Co1 Cs3 S3 [Cmcm, No. 63], element: Co by PBEsol+U+V -> mean U_LR 5.99 eV, mean linear-response V (metal–ligand) 0.64 eV, d-orbital contribution to the valence band maximum from PBEsol+U+V 5 %
In1 Mn2 O4 [Imma, No. 74], element: Mn by PBEsol+U+V -> mean U_LR 7.07 eV, mean linear-response V (metal–ligand) 1.00 eV, d-orbital contribution to the valence band maximum from PBEsol+U+V 19 %
Cr1 O4 Rb3 [P21, No. 4], element: Cr by PBEsol+U+V -> mean U_LR 6.67 eV, mean linear-response V (metal–ligand) 1.99 eV, d-orbital contribution to the valence band maximum from PBEsol+U+V 31 %
Fe1 O1 [Immm, No. 71], element: Fe by PBEsol+U+V -> mean U_LR 6.64 eV, mean linear-response V (metal–ligand) 0.71 eV, d-orbital contribution to the valence band maximum from PBEsol+U+V 46 %
Co1 Cr1 F6 [P-1, No. 2], element: Co by PBEsol+U+V -> mean U_LR 6.42 eV, mean linear-response V (metal–ligand) 1.19 eV, d-orbital contribution to the valence band maximum from PBEsol+U+V 33 %
Cl6 Tc1 V1 [P312, No. 149], element: Tc by PBEsol+U+V -> mean U_LR 3.50 eV, mean linear-response V (metal–ligand) 0.24 eV, d-orbital contribution to the valence band maximum from PBEsol+U+V 50 %
Ba1 Mn1 O2 [P21/c, No. 14], element: Mn by PBEsol+U+V -> mean U_LR 6.51 eV, mean linear-response V (metal–ligand) 1.03 eV, d-orbital contribution to the valence band maximum from PBEsol+U+V 22 %
Co1 K1 O2 [I-42d, No. 122], element: Co by PBEsol+U+V -> mean U_LR 7.17 eV, mean linear-response V (metal–ligand) 1.64 eV, d-orbital contribution to the valence band maximum from PBEsol+U+V 19 %
Mn1 Mo2 O4 [R-3m, No. 166], element: Mo by PBEsol+U+V -> mean U_LR 4.32 eV, mean linear-response V (metal–ligand) 0.83 eV, d-orbital contribution to the valence band maximum from PBEsol+U+V 58 %
Cl6 Li1 Ti2 [P-1, No. 2], element: Ti by PBEsol+U+V -> mean U_LR 4.95 eV, mean linear-response V (metal–ligand) 0.34 eV, d-orbital contribution to the valence band maximum from PBEsol+U+V 82 %
Mg3Mn2VO6 [C2], element: V by PBEsol+U+V -> mean U_LR 6.11 eV, mean linear-response V (metal–ligand) 0.82 eV, d-orbital contribution to the valence band maximum from PBEsol+U+V 34 %
Mg1 O6 Ru2 [P42/mnm, No. 136], element: Ru by PBEsol+U+V -> mean U_LR 5.64 eV, mean linear-response V (metal–ligand) 1.47 eV, d-orbital contribution to the valence band maximum from PBEsol+U+V 16 %
Mn1 O3 Ti1 [R3c, No. 161], element: Mn by PBEsol+U+V -> mean U_LR 6.40 eV, mean linear-response V (metal–ligand) 0.85 eV, d-orbital contribution to the valence band maximum from PBEsol+U+V 29 %
F3 Fe1 [R32, No. 155], element: Fe by PBEsol+U+V -> mean U_LR 5.87 eV, mean linear-response V (metal–ligand) 1.34 eV, d-orbital contribution to the valence band maximum from PBEsol+U+V 12 %
orthorhombic perovskite NaOsO3, element: Os by PBEsol+U+V -> mean U_LR 4.84 eV, mean linear-response V (metal–ligand) 1.40 eV, d-orbital contribution to the valence band maximum from PBEsol+U+V 33 %
hematite (Fe2O3), element: Fe by PBEsol+U+V -> mean U_LR 6.19 eV, mean linear-response V (metal–ligand) 1.07 eV, d-orbital contribution to the valence band maximum from PBEsol+U+V 16 %
Co1 F6 K2 Pd1 [P4/mmm, No. 123], element: Pd by PBEsol+U+V -> mean U_LR 6.19 eV, mean linear-response V (metal–ligand) 1.43 eV, d-orbital contribution to the valence band maximum from PBEsol+U+V 40 %
perovskite KVF3 [Pm-3m], element: V by PBEsol+U+V -> mean U_LR 6.32 eV, mean linear-response V (metal–ligand) 1.64 eV, d-orbital contribution to the valence band maximum from PBEsol+U+V 83 %
Ba1 Fe4 Mn1 O8 [P-31m, No. 162], element: Fe by PBEsol+U+V -> mean U_LR 6.20 eV, mean linear-response V (metal–ligand) 1.38 eV, d-orbital contribution to the valence band maximum from PBEsol+U+V 30 %
NiVO4 [C2/c], element: Ni by PBEsol+U+V -> mean U_LR 10.23 eV, mean linear-response V (metal–ligand) 1.53 eV, d-orbital contribution to the valence band maximum from PBEsol+U+V 4 %
Br5 Fe4 H3 O3 [P1, No. 1], element: Fe by PBEsol+U+V -> mean U_LR 6.14 eV, mean linear-response V (metal–ligand) 0.21 eV, d-orbital contribution to the valence band maximum from PBEsol+U+V 6 %
Cl5 Mn1 W1 [P-6, No. 174], element: W by PBEsol+U+V -> mean U_LR 3.03 eV, mean linear-response V (metal–ligand) 0.13 eV, d-orbital contribution to the valence band maximum from PBEsol+U+V 63 %
LuVO3 [Pnma], element: V by PBEsol+U+V -> mean U_LR 5.93 eV, mean linear-response V (metal–ligand) 0.88 eV, d-orbital contribution to the valence band maximum from PBEsol+U+V 49 %
scheelite-type CaMoO4 [I41/a, No. 88], element: Mo by PBEsol+U+V -> mean U_LR 3.72 eV, mean linear-response V (metal–ligand) 1.34 eV, d-orbital contribution to the valence band maximum from PBEsol+U+V 0.0 %